{"formula": "trigonal Ti4Al2CN", "sg": "P-3m1", "case": "+2.25% isotropic strain within the (0001) plane", "xc": "PBE", "density of states N(E) averaged over approximately EF ± 0.2 eV [states/eV per atom]": 0.429, "strain energy Es [meV/atom]": 11.36, "mean biaxial stress (tension positive) [GPa]": 6.240}
{"formula": "Ge", "xc": "PBE", "density of states N(E) averaged over approximately EF ± 0.2 eV [states/eV per atom]": 0.025}
{"formula": "cubic CuSe", "sg": "F-43m", "xc": "revTPSS", "density of states N(E) averaged over approximately EF ± 0.2 eV [states/eV per atom]": 0.794, "⟨vF⟩ [10⁵ m/s]": 5.363, "energy per atom referenced to the P63/mmc structure [meV/atom]": 3.83}
{"formula": "monoclinic ordered AlW0.5Mo0.5", "sg": "C2/m", "case": "+2% isotropic strain within the (001) plane", "xc": "rev-vdW-DF2", "density of states N(E) averaged over approximately EF ± 0.2 eV [states/eV per atom]": 0.519, "⟨vF⟩ [10⁵ m/s]": 6.179}
{"formula": "CaZn2Cu3", "sg": "Cmmm", "xc": "PBE", "remark": "doubtful: the k-mesh, or the interpolation on it, may be too coarse", "density of states N(E) averaged over approximately EF ± 0.2 eV [states/eV per atom]": 0.456}
{"formula": "orthorhombic TiNbMo2", "sg": "Imm2", "case": "+1.6% isotropic strain within the (001) plane", "xc": "LDA", "density of states N(E) averaged over approximately EF ± 0.2 eV [states/eV per atom]": 0.923}
{"formula": "hexagonal YSc", "sg": "P-6m2", "xc": "SCAN", "density of states N(E) averaged over approximately EF ± 0.2 eV [states/eV per atom]": 1.921, "⟨vF⟩ [10⁵ m/s]": 2.430}
{"formula": "HfTaSe2Te2", "case": "atomically thin sheet", "xc": "r2SCAN", "density of states N(E) averaged over approximately EF ± 0.2 eV [states/eV per atom]": 0.439}
{"formula": "hexagonal LuRu3B2", "sg": "P6/mmm", "case": "-3% isotropic strain within the (0001) plane", "xc": "PBEsol", "density of states N(E) averaged over approximately EF ± 0.2 eV [states/eV per atom]": 0.587, "strain energy Es [meV/atom]": 37.08, "mean biaxial stress (tension positive) [GPa]": -15.83}
{"formula": "tetragonal Co2CuAl2", "sg": "I4/mmm", "xc": "LAK", "density of states N(E) averaged over approximately EF ± 0.2 eV [states/eV per atom]": 0.533, "electron spin polarization in an energy window around EF [%]": -52.08, "maximum local spin moment [Bohr magnetons]": 1.647}
{"formula": "monoclinic Au2Ni3Sn2", "sg": "C2/m", "xc": "revPBE", "density of states N(E) averaged over approximately EF ± 0.2 eV [states/eV per atom]": 0.689}
{"formula": "Bi7As3", "sg": "Cm", "xc": "LDA", "remark": "doubtful", "density of states N(E) averaged over approximately EF ± 0.2 eV [states/eV per atom]": 0.144}